Computed values

Formula, Functional, Closest atomic contact across the interface [Å], Interfacial dipole shift [eV]
I4/m Nb4N5(100) on top of P4_2/mnm GeO2(100), r²SCAN+rVV10, 2.12, -2.41